First-principles data

Task: estimate the r2SCAN+rVV10 result for monoclinic Cs4InBi3 (space group P21/c) (treated as non-magnetic).
Answer: density 5.94 g/cm³ and cohesive energy 2.16 eV/atom

Task: estimate the r2SCAN+rVV10 result for tetragonal AgAl2AsSe2 (space group I-4m2).
Answer: magnetic moment 0.0 μB/atom

Q: What does r²SCAN give for hexagonal V5Ge3B (space group P63/mcm)?
A: The bulk modulus is 134 GPa.

Q: What does r²SCAN give for tetragonal Cu16Zn8Sn7MoS32 (space group I-4)?
A: The volume is 20 Å³/atom.

Q: What does r²SCAN give for ilmenite-type MgGeO3?
A: The density is 4.97 g/cm³, the energy above competing phases is -2 meV/atom and the cohesive energy is 5.15 eV/atom.
When it is measured, the density is 4.97 g/cm³ (ilmenite).

Task: estimate the r2SCAN+rVV10 with independent particles and HSE06's gap result for rhombohedral AgAsS2 (space group R-3) (gap: HSE06, wavelength: 589, thickness: 500).
Answer: spread of the onset of absorption between polarisations 0.02 eV, absorption coefficient at 589 nm 0.00 per μm, limiting solar efficiency of a film 500 nm thick 13.0 % and electronic permittivity by independent particles 8.11

Task: estimate the HSE result for tetragonal La2ReO5 (space group I4/m).
Answer: least vertical distance from the electrons' band to the next, near its edge, in HSE06, up to 5 eV 0.17 eV

Task: estimate the r²SCAN result for the (10-14) surface of rhombohedral BaSr2PbF8 (space group R-3m).
Answer: ionization potential 6.6 eV

Q: What does r2SCANh give for tetragonal Ba16FeSc7Mo8O48 (space group I4/mmm)?
A: The theoretical band gap is 0.0 eV.

Q: What does a hydrogen-like model (on r2SCAN's band mass) give for W replacing Lu (WLu) in monoclinic LuBiO4 (space group P2/c) (remark: a hydrogen-like estimate)?
A: The defect's donor level by HSE06, below the conduction-band bottom is 0.00 eV and the defect's deepest level by HSE06, from the nearer band edge is 0.02 eV.

Task: estimate the r²SCAN result for orthorhombic TiAlGe (space group Cmcm).
Answer: bulk modulus 118 GPa

Q: What does the study of a defect (r2SCAN, against HSE06's band edges) give for Cu at an interstitial site (Cu_i) in triclinic Hf2ON2 (space group P1)?
A: The defect's formation energy in mid-gap, under the growth that favours it is 2.03 eV and the interstitial's formation energy in mid-gap, from its element is 2.03 eV.

Task: estimate the r²SCAN result for the (110) surface of cubic MgHfCo4 (space group F-43m).
Answer: surface energy 2.2 J/m2

Q: What does an estimate of Ce³⁺'s light (r2SCAN+U ΔSCF and a learned potential's force constants) give for double perovskite Sr2YSbO6?
A: The estimated Stokes shift of Ce³⁺ is 0.32 eV and the estimated width of each of Ce³⁺'s two emission bands at 300 K is 267 meV.

Q: What does GGA-PBEsol give for hexagonal Ti5Ge3 (space group P63/mcm)?
A: The bulk modulus is 142 GPa.

Task: estimate the r²SCAN result for Ti2Co3Pt3 (space group Pmmm).
Answer: density 13.23 g/cm³, energy above competing phases 14 meV/atom, cohesive energy 5.70 eV/atom and states at Fermi level 0.32 per eV per atom

Q: What does r²SCAN give for a neutral W vacancy (VW) in hexagonal W5N6 (space group P63/mcm)?
A: The change of the net moment by a vacancy is 0.98 μB.

Task: estimate the r²SCAN result for cubic V6CrGa (space group Pm-3).
Answer: volume 13 Å³/atom

Task: estimate the r²SCAN result for tetragonal Ag2BeSiS4 (space group I-4).
Answer: energy of the cheapest swap of two unlike atoms 1.30 eV

Task: estimate the r²SCAN result for orthorhombic ZnSnN2 (space group Pna21).
Answer: volume 13 Å³/atom

Task: estimate the r²SCAN result for rhombohedral AgSeCN (space group R3m).
Answer: density 3.45 g/cm³, energy above competing phases 385 meV/atom and cohesive energy 4.12 eV/atom

Task: estimate the r²SCAN result for LiCu2Sn (space group P63/mmc).
Answer: volume 15 Å³/atom

Task: estimate the GGA-PBEsol result for the (001) surface of orthorhombic CuSi (space group Immm).
Answer: work function 4.2 eV

Q: What does r2SCAN+U give for RaMo(PO4)2 (space group P-1)?
A: The formation energy is -2.7 eV/atom.